Computed values

At the HSE06 level, monoclinic LaAu₂InO₄ (space group C2/m) shows a density ρ of 8.634 g cm⁻³, a mean distance to the closest neighbouring atom of 2.079 Å, a lattice constant a of 12.27 Å, a b lattice parameter of 3.623 Å, a lattice parameter c of 6.253 Å and a conventional-cell β of 99.88 deg.
At the r2SCAN level, tetragonal BaPbIrGe₂ (space group I4mm) shows a V/N of 23.8 A^3/atom.
At the PBEsol level, tetragonal HfMn₂Al₅ (space group I4/mmm) shows a N(E) within ~0.4 eV of E_F of 0.432 states/eV per atom, a highest spin moment of any atom of 2.172 Bohr magnetons, a MCA energy (positive for easy-axis anisotropy) of 0.054 meV atom⁻¹, a uniaxial magnetocrystalline anisotropy constant K_u (positive for easy axis) of 0.586 MJ/m³ and an orbital moment of the most magnetic element of 0.028 Bohr magnetons.
At the vdW-DF level, monoclinic Ca₃Ag₄In₂ (space group C2/m) shows a computed energy gap of 0.00 eV.
According to r2SCAN, trigonal TlNiAlF₆ (space group P312) (remark: doubtful) has a direction-averaged hole mass m_h (harmonic mean) of 8.709 mₑ.
At the r2SCAN+D3(BJ) level, gray As (space group R-3m) (-1.2% biaxial strain in the (0001) plane) shows a lattice constant a of 3.714 Å, a lattice parameter c of 10.85 Å, a density ρ of 5.761 g cm⁻³, a mean distance to the closest neighbouring atom of 2.502 Å, a distance from arsenic to the closest atom in its first coordination shell of 2.502 Å and a longest As–neighbour distance in the first coordination sphere of 2.502 Å. When unstrained As (A7, R-3m) is measured, a = 3.763, c = 10.555 Å (293 K). When unstrained As (grey, trigonal, R-3m) is measured, the density is 5.73 g/cm³ (298 K).
At the MS-B86bl level, trigonal Ba₃Nb₂HfO₉ (space group P-3m1) (remark: doubtful: it includes the strain energy of another functional's geometry) shows a formation energy per atom of -2.91 eV atom⁻¹.
At the PET-OMAD-S+D3(BJ) (machine-learned potential) level, Ga2PAs (space group P-4m2) (on the lattice of In2PAs) (remark: without LO-TO splitting) shows an ω_max(Γ) of 271 cm^-1.